Simulation summary

formula  space group  system  method  remark  result  lab value
Ti2NiB2  Immm, #71  -  r²SCAN  -  density 5.63 g/cm³; energy above competing phases 113 meV/atom; cohesive energy 6.00 eV/atom; states at Fermi level 0.75 per eV per atom  -
CsMnF4  P4/mbm, #127  -  r2SCAN+U+rVV10  -  density 4.55 g/cm³; energy above competing phases 16 meV/atom  -
Tl4Cu2Fe4O9  P-1, #2  transition: Néel  r2SCAN linear response, Monte Carlo  -  Néel temperature by linear response 726 K  -
K4IrO5  I4  -  r²SCAN  -  density 4.09 g/cm³; energy above competing phases 22 meV/atom; cohesive energy 3.82 eV/atom  -
MoMn2Co3As3  Imm2, #44  -  r²SCAN  -  volume 14.4 Å³ per atom  -
Ag7Cr2F9  P3, #143  -  r²SCAN  -  magnetic moment 0.00 μB per atom  -
half-Heusler ZrIrAs  F-43m  -  GGA-PBE  -  formation energy -0.92 eV per atom  -
ZrSnS4  P-3m1, #164  -  r2SCAN+rVV10  -  magnetic moment 0.00 μB per atom  -
LuInN2  R-3m  -  G0W0 with the Wannier-Mott model (from r2SCAN)  -  energy of the lowest direct exciton by G0W0 and the Bethe-Salpeter equation 2.71 eV  -
NH4H2PBr2  P21/m, #11  -  r2SCAN+D4  -  density 2.12 g/cm³  -
Ca3Ge  Pnma, #62  -  GGA-PBE  -  formation energy -0.41 eV per atom  -
Ca2C  Fm-3m, #225  -  r2SCAN+rVV10  -  formation energy 0.21 eV per atom  -
Tl2RuF6  C2/m, #12  -  r²SCAN  -  magnetic moment 0.00 μB per atom  -
YCo5  P6/mmm, #191  double counting: fixed, kelvin: 600  PBEsol+DMFT at 600 K with a fixed double counting  -  magnetic ions' share of the states at the poorer edge of the gap by DMFT, taken as 0 if there is no gap or a wide band sets it 0.0 %  -
NaLiSr2F6  Fm-3m  -  r²SCAN  -  magnetic moment 0.00 μB per atom  -
L12 ErPt3  -  -  GGA-PBE  4f levels left out  calculated band gap 0.00 eV  -
silver indium diselenide  R-3m, #166  -  HSE  -  magnetic moment 0.00 μB per atom  -
MnInAlTe4  I-4, #82  -  HSE  -  calculated band gap 1.96 eV  -
CeMnGe  P4/nmm, #129  -  r²SCAN  -  formation energy -0.64 eV per atom  -
rhombohedral perovskite lanthanum aluminum oxide  -  -  HSE  -  formation energy -3.44 eV per atom  formation enthalpy = -3588 kJ/mol for La2Al2O6 (298 K)
Gd2Pd2Tl  P4/mbm  -  r²SCAN  -  density 10.73 g/cm³; cohesive energy 4.45 eV/atom; states at Fermi level 0.53 per eV per atom  -
PbBeO3  R-3c, #167  -  HSE  -  calculated least direct gap 2.18 eV  -
ordered K2SbBr1.5Cl4.5  P-1, #2  -  HSEsol  -  calculated band gap 0.68 eV  -
o-lithium manganese(III) oxide  -  element: Li  r2SCAN+U  -  energy above rivals once emptied of Li 193 meV per atom  -
Ba2TaO3N  Cmcm  -  r²SCAN  -  magnetic moment 0.00 μB per atom  -
VMo2O6  P42/mnm, #136  -  r²SCAN  -  largest atomic moment 1.14 μB; magnetisation 0.00 T; size of the spin polarisation at Fermi level 0.0 %; lead of parallel spins over the best other order -21 meV per magnetic atom  -
BePdF6  P-1, #2  -  r2SCAN+rVV10  -  density 3.82 g/cm³; energy above competing phases 35 meV/atom; cohesive energy 3.86 eV/atom  -
Sc3MgFe2Si4  Cm, #8  -  r²SCAN  -  largest atomic moment 1.77 μB; magnetisation 0.01 T; size of the spin polarisation at Fermi level 6 %; lead of parallel spins over the best other order -48 meV per magnetic atom  -
ordered AgTe2I0.5Br0.5  P1, #1  -  r2SCAN+rVV10  -  volume 32.6 Å³ per atom  -
Zr2Cu  P6222, #180  -  r²SCAN  the magnetic order is undecided  largest atomic moment 0.08 μB; magnetisation 0.03 T; size of the spin polarisation at Fermi level 6 %; lead of parallel spins over the best other order 1 meV per magnetic atom  -
Na2MgThO4  P2/m  -  r²SCAN  -  magnetic moment 0.00 μB per atom  -
K2MnBH6  P-3m1, #164  -  r²SCAN  -  formation energy -0.13 eV per atom  -